Computed values

monoclinic zirconium oxide, substitutional S on the O site (S_{O}), charge +1, spin 1/2, on the O site with 3 Zr at a mean 2.09 Å, about C1 symmetry, nucleus: O with 3 Zr at 2.08 to 2.16 Å, 2.6 Å from the atom with the most spin | r²SCAN on HSE06 geometries (remark: this charge is never the stable one) | quadrupole coupling eQVzz/h of ¹⁷O: -1.14 MHz | net spin on the atom (in its Voronoi cell): 0.029 electrons